Within HSE06, a copper substitutional on yttrium in cubic yttrium sesquioxide [Ia-3] (charge 0, spin 1, on the Y site with 6 O at a mean 2.28 Å, about S6 symmetry, nucleus: Y with 6 O at 2.25 to 2.32 Å, 3.44 Å from the atom with the most spin, mean of 6 alike) (remark: hardly checked against measurements for such a metal; the isotropic part lacks core polarization) is found to have a smallest-magnitude principal value of the ⁸⁹Y hyperfine tensor of 0.85 MHz, an yttrium-89 principal hyperfine coupling of intermediate magnitude of 1.17 MHz and a largest-magnitude principal value of the ⁸⁹Y hyperfine tensor of 1.32 MHz.

Within harmonic transition-state theory on r²SCAN+rVV10//rev-vdW-DF2, the dissociation of adsorbed CH3C(CH)(CH3)NH2 into adsorbed CH3C(C)(CH3)NH2 and H on W(110) (remark: the same calculation in rev-vdW-DF2 missed its lab check on barriers) is found to have a log10(k1/s⁻¹), forward step, T = 200 °C of 11.4, a log10(k1/s⁻¹), forward step, T = 300 °C of 11.8, a log10(k1/s⁻¹), forward step, T = 400 °C of 12.0 and a base-10 logarithm of the per-site reverse rate constant in s⁻¹ at 300 °C and unit coverages of 3.2.

the ZrCl2* + H* → ZrCl* + HCl* step on Al-terminated ZrAl3(110) with the D0₂₃ structure was studied in rev-vdW-DF2, where its Zr-Cl separation at the saddle point for the dissociating bond equals 4.15 Å, its length of the forming Cl-H bond in the transition state equals 1.32 Å, its absolute value of the transition-state imaginary frequency, frozen slab equals 20 cm-1, its q_Bader(ads) at the TS equals 0.42 e and its zero-point energy contribution to the forward activation barrier equals 0.00 eV.

Within r²SCAN molecular dynamics, one impact of a neutral 25 eV Ar atom on TiN(111), with a full layer of O in the places of the next N (incident along the normal, on a line that passes 0.46 Å from O 0.9 Å above the top and 1.34 Å from Ti at the top, slab at 0 K, depths below the host's highest atom, negative above it) (remark: one trajectory, not a mean) is found to have an E_kin of the projectile at 1.2 fs of 25.02 eV, an E_kin of the projectile at 7.1 fs of 24.85 eV, an E_kin of the projectile at 13 fs of 23.20 eV, an E_kin of the projectile at 20.4 fs of 13.80 eV, an E_kin of the projectile at 23.1 fs of 9.60 eV and an E_kin of the projectile at 32.2 fs of 3.10 eV.

Within LAK on r²SCAN geometries, ZnTe (space group F-43m) doped with 5.6×10²⁰ cm⁻³ Na occupying 3.12% of the Zn sublattice (periodic array of neutral dopants, at the undoped r2SCAN+rVV10 lattice, no spin-orbit coupling) (remark: not checked against measurements) is found to have a hole–dopant coupling strength (RMS matrix element × cell volume, Δk = 0.52 Å⁻¹, 0.21 eV from the VBM) of 62 eV Å³.

Within r2SCAN, an O atom (bonded to 3 In and 1 Ga; 3.30 Å from the defect) at an O vacancy holding two H (charge +2; as one H on metal and a hydroxyl; the missing O was bonded to 3 In and 1 Ga; nearest metals In at 2.1 Å, Ga at 2.2 Å, In at 2.2 Å, In at 2.5 Å and In at 3.4 Å) in In-Ga-O in the amorphous phase (In:Ga at. ratio 3:1) (remark: such values missed their lab check; a learned potential made the glass) is found to have a NQCC C_Q for ¹⁷O of -3.16 MHz and an asymmetry parameter η of the electric field gradient tensor of 0.78.

Within HSE06, substitutional nitrogen (N_O) near the interface in an amorphous HfO2-on-InGaZn4O7 stack, both layers amorphous (1.7 Å into the amorphous HfO2 from interface 2, at a site bonded to 3 Hf) (remark: one site in one model; one charge is only metastable; this method missed its lab check) is found to have a +1/0 CTL referenced to the VBM of amorphous InGaZn4O7 of 2.59 eV, an energy from the +1/0 transition level up to the amorphous InGaZn4O7 CBM of -0.12 eV, a +1/0 CTL referenced to the VBM of amorphous HfO2 of 2.56 eV and an energy from the +1/0 transition level up to the amorphous HfO2 CBM of 2.99 eV.

An H atom (neighbours Zn at 1.66 Å (which has 3 O), In at 1.92 Å (5 O); nearest O at 2.33 and 2.38 Å) at an O vacancy with one H 4.1 Å away (charge -1; as H on metal; the missing O was bonded to 2 In and 2 Zn; the metals nearest to the vacant site are Zn at 1.6 Å, In at 1.8 Å, In at 2.5 Å, In at 3.1 Å and Zn at 3.3 Å) in In-Zn-O in the amorphous phase (In:Zn at. ratio 1:1) was studied in r2SCAN (remark: such values missed their lab check, which had only other elements; a learned potential made the glass; metals trap two of the electrons, and in HSE06 such forms are almost never as stable as charge +1), where its ²H QCC (C_Q) equals 0.070 MHz and its asymmetry parameter η of the electric field gradient tensor equals 0.26.

The reaction AsH3(g) + Cl* → AsH2* + HCl(g) (exchange with a surface group; the molecule's H atom bonds to the surface group's Cl atom, and the rest of the molecule stays on the surface) at a surface Ga atom on GaAs(111)A-2×2, otherwise clean (a neighbouring As bears H, 1.66 nm² cell) was studied in transition-state theory on RPBE//r²SCAN+rVV10 (remark: not checked against measurements), where its log10 r (r in s⁻¹ per free site), from the gas phase at 1 Torr and 400 °C equals -6.6, its log10 r (r in s⁻¹ per free site), from the gas phase at 1 Torr and 550 °C equals -4.9 and its log10 r (r in s⁻¹ per free site), from the gas phase at 1 Torr and 700 °C equals -3.7.

A Cl atom (bonded to Si, and to Ga of the surface; Cl-Si 2.13 Å, Cl-surface Ga 2.53 Å; one of 2 alike) of intact adsorbed Si2Cl6 on clean (10-10) surface of GaN (coverage 1.01 per nm²) was studied in HSE06 ΔSCF on r²SCAN+rVV10 geometries (remark: its lab check passed, but had no case like this; partly dissociated, with a bond stretched by over 18%; at best metastable, as a reacted form is lower), where its EB(Cl 2p3/2) (adsorbate-free surface E_vac = 0, calibrated to one experimental line) equals 205.34 eV.

sodium-doped tetragonal ZrO2 (space group P42/nmc) with Na on 6.25% of its cation sites and compensating vacancies on 4.69% of its O sites (stress-free, one quasi-random Zr30Na2O61 cell) was studied in HSE06 (remark: not checked against measurements; the tetragonal cell is distorted, and is tetragonal only on average), where its theoretical E_gap (counting any defect levels) equals 5.6 eV.

The reaction Nb-O + H2S → Nb-SH + H-O of one molecule with one Nb-O bond in amorphous Nb2O5 network (at one 1.83 Å bond picked for a low product, with the attacked Nb bonded to 5 O, and the leaving O to 2 Nb at an angle of 109° to the bond, before the molecule comes) was studied in r²SCAN+rVV10 (remark: a learned potential made the glass), where its q_Bader(attacked Nb) equals 2.73 e and its partial charge (Bader) on the leaving O equals -1.10 e.

the reaction Ru(dmpd)2* → Ru(dmpd)* + dmpd* on Ru(10-15) precovered with 5.9 O per nm² (1.69 nm² cell, dmpd: 2,4-dimethylpentadienyl) was studied in optB88-vdW//rev-vdW-DF2 (remark: the same calculation in rev-vdW-DF2 missed its lab check on clean surfaces' barriers; the layer rearranges into a higher form than its reference, and a lower one may exist; the search may have missed a lower arrangement of the layer; only an estimate, as no saddle converged; it binds differently on the clean surface; DFT didn't follow the whole path; the clean surface's value is doubtful), where its transition-state energy relative to that on the clean surface, both referenced to the gas phase equals 1.96 eV.

Within r²SCAN on r²SCAN+rVV10 geometries, a surface Hf atom (bonded to 6 O; 0.8 Å below the adsorbate-free surface's top heavy atom) beside intact adsorbed AlMe2(OiPr) on clean m-HfO2(001) (coverage 0.95 per nm²) (remark: the surface is metastable, as it has a lower form; at best metastable, as a reacted form is lower; a bond of the surface opens) is found to have a ground-state Bader charge of Hf of 2.65 e and a Bader charge of Hf with the core hole (hole charge included) of 2.79 e.

A Mo atom (bonded to 6 F, and to O of the surface) of intact adsorbed MoF6 on bare anatase TiO2(101) (coverage 0.86 per nm²) was studied in r²SCAN on r²SCAN+rVV10 geometries (remark: at best metastable, as a reacted form is lower; less sure, as electrons probably drifted into a level that the hole pulls down), where its Bader charge of Mo with the core hole (hole charge included) equals 2.80 e and its increase in the adsorbate's Bader electron population with the core hole (an overestimate of the charge transfer) equals 0.62.

Within HSE06 on r²SCAN+rVV10 geometries, zinc blende AlN co-doped with 8.33% Li and 8.33% V on the cation sites (stress-free, one quasi-random Al40Li4V4N48 cell) (remark: not checked against measurements; a structure wasn't relaxed in its final electronic state; a structure has almost no gap, so the k-mesh may be too coarse; an electronic state is unsure) is found to have a relative energy (wurtzite phase = 0) of -6.7 meV per formula unit.

Within DD-PBE0 on HSE06 geometries, an oxygen divacancy in InGaZnO4 (indium gallium zinc oxide) [P2/m] (Ga and Zn ordered in rows, charge +1, spin 1/2, on the O site with 3 In and 1 Zn at a mean 2.12 Å and the O site with 3 In and 1 Zn at a mean 2.12 Å, about C2h symmetry, nucleus: O with 1 Ga at 1.95 Å and 3 In at 2.18 to 2.26 Å, 2.18 Å from the atom with the most spin, mean of 4 alike) (remark: this charge is never the stable one) is found to have an a_iso(¹⁷O) of -21.1 MHz, an anisotropic ¹⁷O hyperfine coupling constant b (A∥ = a + 2b) of -4.63 MHz, a ¹⁷O nuclear quadrupole coupling e²Qq/h of -1.64 MHz and a spin density integrated over the atom's Voronoi cell of 0.026 electrons.

Within HISS, the oxygen vacancy with an added nitrogen atom near the interface of SiO2 deposited on the polar faces of Al0.25Ga0.75N (1.0 Å into the amorphous SiO2 from interface 1, the metal face, (0001), of Al0.25Ga0.75N against SiO2) (remark: one site in one model; shallow levels aren't counted) is found to have a thermodynamically stable charge state for EF at the Al0.25Ga0.75N valence band maximum of 3 e and a charge state with the lowest formation energy for EF at the CBM of Al0.25Ga0.75N of -1 e.

Within ωB97M-V//ωB97X-D3(BJ), gas-phase ligand exchange between In(C2H5)2F and Zn(C2H5)2 to form In(C2H5)3 and Zn(C2H5)F is found to have a κ_Eckart (highest TS, 100 °C) of 1, a κ_Eckart (highest TS, 200 °C) of 1, a κ_Eckart (highest TS, 300 °C) of 1 and a κ_Eckart (highest TS, 400 °C) of 1.

Within r²SCAN+rVV10, the band of the symmetric C-H stretch of CH2 bonded to C and Ru (2 modes per cell) at the reacting site after the step Ru(dmbd)(CO)3 → Ru(dmbd)(CO)2* + CO (dmbd = 2,3-dimethylbutadiene) on β-Si3N4(0001) surface terminated with 6.0 NH2 and 6.0 NH per nm² (1.5 nm² cell) (remark: such values missed their lab check in r2SCAN+rVV10; the product may have lower forms) is found to have an ω_harm (lowest mode of the band) of 3080 cm-1 and an upper end of the band's harmonic frequency range of 3103 cm-1.

oxygen vacancy (V_O) in amorphous indium gallium zinc oxide with In:Ga:Zn = 1:1:2 (mean over sites) was studied in DD-PBE0 + transition-state theory with r²SCAN prefactors (remark: a learned potential made the glass; not checked against measurements; in r2SCAN it would probably ionise first at most sites; a larger cell would probably lower r2SCAN's barrier at most sites), where its log₁₀ Γv (Γv in s⁻¹), minimum-barrier vacancy hop, charge 0, T = 400 °C equals -0.2.

the fragmentation of surface-bound SiIOCH3 into CH3O and SiI adsorbates on ZrSi2(021) (Si as the terminating layer, unit cell edges c < a < b) was studied in rev-vdW-DF2 (remark: this method missed its lab check), where its reaction barrier measured from the adsorbed reactant equals 0.54 eV.

Within r2SCAN, orthorhombic Pca2_1 Hf0.5Zr0.5O2:Sr (3.12% of cation sites) with compensating vacancies on 1.56% and additional uncompensated vacancies on 1.56% of the O sites (stress-free, one quasi-random Zr16Hf15SrO62 cell, uniform polarization reversal with oxygen crossing the cation planes, through Pbcm) (remark: the same calculation in r2SCAN+rVV10 missed its lab check; real films switch at far lower fields) is found to have an intrinsic coercive field for forward switching, from the steepest slope of the energy path of 17.1 MV/cm and an intrinsic coercive field from the maximum slope of the switching path, backward of 17.3 MV/cm.

An O atom (bonded to 1 Ga and 2 Zn; 2.84 Å from the defect) at interstitial H (charge +1; as a hydroxyl; nearest metals Zn at 2.3 Å, Ga at 2.3 Å, Zn at 2.4 Å, Ga at 2.6 Å and Ga at 2.6 Å) in Ga-Zn-O in the amorphous phase (Ga:Zn at. ratio 1:1) was studied in r2SCAN (remark: not checked against measurements; a learned potential made the glass; without the cell's charged background, about 0.2 eV higher per unit of positive charge; with the core hole its sign may differ), where its initial-state O 1s core-level shift (CLS) from the mean O binding energy in the defect-free film equals -0.39 eV and its initial-state contribution to the O 1s binding energy shift, referenced to the same atom with no defect present equals 0.01 eV.

Within HISS, a near-interface O interstitial at HfO2 on GaN(0001) (5.4 Å into the GaN from interface 2, the N face, (000-1), of GaN against HfO2, bonded to 4 Ga at charge +2, bonded to 2 Ga + 1 N at charge 0) (remark: one site in one model; includes a wider rearrangement of the stack; the defect moves or rebonds away from this site; the same calculation in HSE06 missed its lab check) is found to have an effective correlation energy U_eff at charge state +1 of -0.11 eV.

A pair made of a silicon substitutional on lanthanum and a germanium substitutional on lanthanum in hexagonal lanthanum sesquioxide (charge -1, spin 1/2, about C1 symmetry, nucleus: O with 1 Ge at 1.95 Å and 3 La at 2.40 to 2.43 Å, 1.95 Å from the atom with the most spin) was studied in r²SCAN on HSE06 geometries (remark: this charge is never the stable one), where its ¹⁷O nuclear quadrupole coupling e²Qq/h equals -3.08 MHz and its spin density integrated over the atom's Voronoi cell equals 0.061 electrons.

the bimolecular gas-phase insertion step SiHCl + AlH(CH3)2 → Al(SiH2Cl)(CH3)2 was studied in ωB97X-D3(BJ), where its Al···H distance for the cleaved bond in the product equals 3.35 Å, its Al–H Mayer bond order in the product (broken bond) equals 0.00, its length of the newly formed Al–Si bond in the product equals 2.45 Å, its Mayer bond order of the product's new aluminum–silicon bond equals 0.86, its length of the newly formed Si–H bond in the product equals 1.49 Å and its Mayer bond order of the product's new silicon–hydrogen bond equals 0.94.

IrO(MeCp) adsorbed on Ir(100) was studied in optB88-vdW//rev-vdW-DF2 (remark: the same calculation in rev-vdW-DF2 missed its lab check; an adsorbate's ring lies on the surface, and has nearly left its metal), where its formation energy taking Ir(s), CH4(g), H2O(g) and H2(g) as the reference states equals 4.87 eV.

Within r²SCAN+rVV10, a free-standing (001) film of 6 cation layers cut from polar orthorhombic (Pca21) ZrO2 (polar axis c, 1×2 cell, with 2 × (OH⁻ added on the positive face and H⁺ added on the negative face), doped with 1 Ta for Zr and 1 N for O per 53 Å² cell, dopants in the outermost cation layer at the polarization's positive face) (remark: not checked against measurements; includes a lasting rearrangement of the host; sensitive to the arrangement of H; the k-mesh can miss a band edge) is found to have an ionisation energy of the positively polarised face of 6.68 eV, an ionisation energy I of the surface with negative bound charge of 5.89 eV, an electron affinity (EA) on the face with positive polarisation charge of 3.02 eV, an electron affinity E_vac − EC on the side with negative bound polarization charge of 2.23 eV and a theoretical E_gap (counting any surface states) of 3.7 eV.

A pair made of an oxygen-site vacancy and a magnesium substitutional on aluminum in theta-aluminum(III) oxide (in its lowest form at each charge) was studied in DD-r²SCAN (remark: not checked against measurements), where its min eig(Pij), elastic dipole tensor, q = -1, EF − E_VBM = 0 (positive for expansion) equals 1.1 eV, its intermediate principal value of the force dipole tensor (elastic dipole, positive for dilation of the crystal) in the -1 charge state, EF at the valence band top equals 4.1 eV and its P1 in the -1 charge state for EF = Ev (elastic dipole principal values ordered P1 ≥ P2 ≥ P3, positive for dilatation of the crystal) equals 4.9 eV.

Within r²SCAN+rVV10, the ligand transfer F* + TiCl4 → Cl* + TiFCl3, which hands Cl to a top Sc atom (originally bonded to 6 F) on sixfold-coordinated site on ScF3(100) (1.62 nm² cell) (remark: this method missed its lab check on barriers; a higher saddle may lie on the way; a lower path may exist; a more strongly bound state lies off this path) is found to have a max_(i<j) (Ej − Ei) along the reaction path, including desorption of 1.56 eV.

O bound to the Zr vacancy in ZrC (zirconium(IV) carbide) [Fm-3m] (O next to 5 Zr, host C displaced off the lattice sites, including the vacancy's formation, O taken from O2 gas, removed Zr referred to the pure element) was studied in r2SCAN (remark: not checked against measurements), where its energy of solution ΔE_sol (ZPE not included) equals 2.31 eV and its zero-point-corrected energy of solution ΔE_sol equals 2.33 eV.